First-principles data

ferroelectric LiTaO3 (R3c), Ge on Ta's site
functional: the study of a defect (r²SCAN, against HSE06's band edges)
defect formation enthalpy at mid-gap EF under the growth conditions most favourable to the defect: 0.69 eV